Simulation summary

r2SCAN meta-GGA gives the Lu<sub>Sr</sub> defect (10-fold site) in rhombohedral strontium orthovanadate (Sr<sub>3</sub>V<sub>2</sub>O<sub>8</sub>) (R-3m) (1-in-6 replacement) a net spin moment of the cell of 1 μB and a largest spin moment on one atom of 0.730 μB. r²SCAN+rVV10 gives the (110) surface of orthorhombic NbRh (Pmma) (d<sub>slab</sub> = 3.7 Å) a work function of 3.97 eV. DFT (PBEsol) gives a neutral missing antimony atom (site 4 of 4) in a sheet of Sb4SSeTe4 (20-atom supercell) (remark: doubtful) a work function of 5.18 eV. r2SCAN meta-GGA gives the (001) surface of tetragonal ordered Zr<sub>0.6</sub>Ti<sub>0.4</sub>N (I4/mmm) (d<sub>slab</sub> = 11.1 Å) a work function of 1.95 eV. r²SCAN+SOC gives the (10-10) surface of hexagonal Nb<sub>2</sub>PtAl<sub>3</sub> (P6<sub>3</sub>/mmc) (d<sub>slab</sub> = 13.5 Å) a density of states within about 0.2 eV of the Fermi level of 0.467 states/eV per atom. HSE06 hybrid DFT gives the Br<sub>Se</sub> defect (site 1 of 2) in rhombohedral Pd<sub>3</sub>NiSe<sub>6</sub> (R3) (1-in-24 replacement) a substitution energy of 0.24 eV. DFT (PBEsol) predicts that the (110) surface of tetragonal Pd<sub>4</sub>AuCu (P4/mmm) (d<sub>slab</sub> = 11.7 Å) has a work function of 5.28 eV. r2SCAN meta-GGA gives tetragonal cadmium tin arsenide (CdSnAs<sub>2</sub>) (P-4m2) a lattice constant a of 4.274 Å and a lattice constant c of 6.214 Å. evGW0@r²SCAN predicts that monoclinic CsRbNa<sub>2</sub>Cu<sub>2</sub>P<sub>2</sub> (Pm) has a computed band gap of 1.28 eV. HSE06 hybrid DFT predicts that the neutral P<sub>As</sub> defect in triclinic Y<sub>6</sub>As<sub>2</sub>PTe<sub>3</sub> (P-1) (36-atom cell, μ<sub>i</sub> = μ<sub>i</sub>(pure element)) (remark: doubtful: it includes the strain energy of another functional's geometry) has a formation energy of -0.16 eV. HSE06 hybrid DFT predicts that the (110) surface of tetragonal Pt<sub>4</sub>NiAu (P4/mmm) (d<sub>slab</sub> = 7.8 Å) has a computed band gap of 0.00 eV. PBEsol+D3(BJ) predicts that the (100) surface of orthorhombic Cd<sub>3</sub>Zn<sub>2</sub>Se<sub>2</sub>Te<sub>3</sub> (Imm2) (d<sub>slab</sub> = 8.7 Å) has an electron affinity of 4.02 eV. HISS gives WAlO4 (P21/c) a computed band gap of 0.00 eV. rVV10 predicts that monoclinic Ti<sub>2</sub>ZrMoSe<sub>6</sub>S<sub>2</sub> (C2) has a volume of 22.5 Å³/atom. r²SCAN+D3(BJ)-ATM predicts that the (110) surface of V3Mo (Cmcm) (4.9 Å film) has a surface energy of 3.25 J/m2. N12 predicts that Ga substituting for Si (site 2 of 2) in Ti5Si4 (P41212) (1 in 16) has a density of states within about 0.4 eV of the Fermi level of 0.698 states/eV per atom. WC gives the (110) surface of monoclinic niobium diarsenide (NbAs<sub>2</sub>) (C2/m) (d<sub>slab</sub> = 9.3 Å) (remark: doubtful: it includes the strain energy of another functional's geometry) a surface energy of 1.56 J/m2. r2SCAN meta-GGA predicts that the (100) surface of Au3In4Sn2 (I-4m2) (4.6 Å film) has a work function of 4.19 eV. r²SCAN+SOC gives Au substituting for Si in B20 NiSi (P213) (1 in 16) a substitution energy of -0.31 eV. HSE06 hybrid DFT gives a neutral Ti vacancy (site 3 of 3) in HfTi5N4 (P-1) (30-atom cell, from the pure elements) (remark: doubtful: it includes the strain energy of another functional's geometry) a formation energy of 3.24 eV. r2SCAN meta-GGA predicts that half-Heusler DyPtSb has a density of states within about 0.2 eV of the Fermi level of 2.592 states/eV per atom, a mean Fermi velocity of 0.459 10⁵ m/s, a spin polarisation near the Fermi level of -95.88 % and a largest spin moment on one atom of 4.776 μB. DFT (PBEsol) gives the neutral V<sub>Se</sub> defect (next to 1 Cu, 2 Sc and 1 Zr) in orthorhombic ScCuZrSe<sub>4</sub> (Imma) (supercell size: 28 atoms) (remark: doubtful) a net spin moment of the cell of 0.157 μB and a largest spin moment on one atom of 0.029 μB. DFT-LDA gives the (100) surface of monoclinic IrIn (C2/m) (d<sub>slab</sub> = 6.5 Å) (remark: doubtful: the cells may differ in a second way, such as a distortion that only some of them made, so their differences needn't come from the stated change) a work function of 4.24 eV. DFT (PBEsol) predicts that rhombohedral Cd<sub>3</sub>PbTa<sub>4</sub>O<sub>14</sub> (R-3m) has a volume of 13.0 Å³/atom. r²SCAN+rVV10 predicts that the Ta<sub>Zn</sub> defect in chalcopyrite-type zinc tin antimonide (1-in-8 replacement) (remark: doubtful: the moment doesn't fit the electron count, so bands are partly filled on this k-mesh) has a net spin moment of the cell of 1.667 μB and a largest spin moment on one atom of 0.927 μB. DFT (PBEsol) predicts that a neutral Ba vacancy in BaNbAs (P4/nmm) (24-atom cell, from the pure elements) has a formation energy of 2.15 eV. BEEF-vdW predicts that orthorhombic SrAgZn<sub>2</sub>In (Imm2) has a density of states within about 0.2 eV of the Fermi level of 0.531 states/eV per atom. r²SCAN+D4 gives a neutral He interstitial in Cd2SSe (I-42d) (40-atom cell, from the pure elements) a formation energy of 0.44 eV. vdW-DF-cx predicts that the Si<sub>Ge</sub> defect in trigonal Ca<sub>3</sub>PdAl<sub>3</sub>Ge<sub>2</sub> (P31m) (1-in-6 replacement) has a density of states within about 0.4 eV of the Fermi level of 0.377 states/eV per atom. r2SCAN meta-GGA gives the (100) surface of monoclinic In<sub>2</sub>GaAl<sub>2</sub>As<sub>5</sub> (C2) (d<sub>slab</sub> = 9.2 Å) a mean distance to the nearest neighbour of 2.527 Å, a distance between the film's outermost nuclei of 8.293 Å and a shortest distance between two atoms of 2.414 Å. vdW-DF-cx predicts that tetragonal ordered Cd<sub>0.75</sub>Zn<sub>0.25</sub>Te (I-42m) has a formation energy of -0.30 eV/atom. DFT (PBEsol) gives the neutral V<sub>Ga</sub> defect (next to 6 Ru and 3 Sc) in hexagonal ScRuGa (P-62m) (27-atom cell, μ<sub>i</sub> = μ<sub>i</sub>(pure element)) a formation energy of 2.98 eV.